Computed values

At the RPBE level, an isolated Sb adatom on clean, distorted cubic TaN(100) (unreacted adsorbed state) (remark: the same calculation in r2SCAN+rVV10 missed its lab check; a soft, vacancy-free slab, unlike the real crystal) shows an energy released on adsorbing a free atom from vacuum (positive if exothermic) of 2.20 eV.
According to r2SCAN+rVV10, a Sb adatom on W(110) (unreacted adsorbed state) (remark: this method missed its lab check) has an energy released on adsorbing a free atom from vacuum (positive if exothermic) of 4.93 eV.
At the r2SCAN+rVV10 level, a single Au adatom on the adsorbate-free Ti-terminated TiN(111) face (unreacted adsorbed state) (remark: this method missed its lab check; the slab's magnetism may be an artefact) shows an energy released on adsorbing a free atom from vacuum (positive if exothermic) of 4.54 eV.
According to PBEsol, a single Mo adatom on α-cristobalite SiO2(101) with 4.9 NH2 per nm² (unreacted adsorbed state) (remark: the same calculation in r2SCAN+rVV10 missed its lab check; the surface is metastable, as it has a lower form) has an energy released on adsorbing a free atom from vacuum (positive if exothermic) of 0.41 eV.
At the PBEsol level, a single Ru adatom on Ir(111) (unreacted with the surface) (remark: the same calculation in r2SCAN+rVV10 missed its lab check) shows an energy released on adsorbing a free atom from vacuum (positive if exothermic) of 5.67 eV.
At the r2SCAN+rVV10 level, a single In adatom on monolayer h-BN (unreacted adsorbed state) (remark: this method missed its lab check) shows an energy released on adsorbing a free atom from vacuum (positive if exothermic) of 0.32 eV.
At the PBEsol level, a single Cu adatom on a WS<sub>2</sub> monolayer (unreacted adsorbed state) (remark: the same calculation in r2SCAN+rVV10 missed its lab check) shows an energy released on adsorbing a free atom from vacuum (positive if exothermic) of 1.52 eV.
At the rev-vdW-DF2 level, an Au monomer on bare GaN(10-10) (unreacted adsorbed state) (remark: the same calculation in r2SCAN+rVV10 missed its lab check) shows an energy released on adsorbing a free atom from vacuum (positive if exothermic) of 2.00 eV.
According to HSE06+D3(BJ)//r2SCAN+rVV10, a single Ru adatom on hydroxylated α-Al2O3(0001), with 15.3 bridging OH per nm² (unreacted adsorbed state) (remark: the same calculation in r2SCAN+rVV10 missed its lab check; rests on an intact structure that is metastable against reacting with the surface) has an energy released on adsorbing a free atom from vacuum (positive if exothermic) of 0.88 eV.
At the r2SCAN+rVV10 level, an isolated Ru atom on 2×1-reconstructed Ge(100) with each dimer atom capped by one H (surface reactions not excluded) (remark: this method missed its lab check; it reacts with the surface, and a lower structure may well be missing) shows an energy released on adsorbing a free atom from vacuum (positive if exothermic) of 4.10 eV.
According to PBEsol, an isolated Rh adatom on the clean p(2×2) buckled-dimer Si(100) surface (surface reactions not excluded) (remark: the same calculation in r2SCAN+rVV10 missed its lab check; an atom lies within the surface; it reacts with the surface, and a lower structure may well be missing) has an energy released on adsorbing a free atom from vacuum (positive if exothermic) of 6.50 eV.
According to RPBE, a single Nb adatom on Cu(111) (unreacted with the surface) (remark: the same calculation in r2SCAN+rVV10 missed its lab check) has an energy released on adsorbing a free atom from vacuum (positive if exothermic) of 2.96 eV.
At the PBEsol level, a single Pt atom adsorbed on the bare (001) surface of W<sub>2</sub>N in the tetragonal β-Mo<sub>2</sub>N structure (unreacted adsorbed state) (remark: the same calculation in r2SCAN+rVV10 missed its lab check; the program warned about an electronic state; the surface is metastable, as it has a lower form) shows an energy released on adsorbing a free atom from vacuum (positive if exothermic) of 6.84 eV.
According to r2SCAN+rVV10, a Ti adatom on Ta(110) (unreacted adsorbed state) (remark: this method missed its lab check) has an energy released on adsorbing a free atom from vacuum (positive if exothermic) of 4.61 eV.
According to r2SCAN+rVV10, an isolated Ir adatom on clean β-Si<sub>3</sub>N<sub>4</sub>(0001) (unreacted adsorbed state) (remark: this method missed its lab check; the surface is metastable, as it has a lower form) has an energy released on adsorbing a free atom from vacuum (positive if exothermic) of 6.01 eV.
According to rev-vdW-DF2, Ta/1T-HfS<sub>2</sub> monolayer (single adatom) (unreacted adsorbed state) (remark: the same calculation in r2SCAN+rVV10 missed its lab check) has an energy released on adsorbing a free atom from vacuum (positive if exothermic) of 5.47 eV.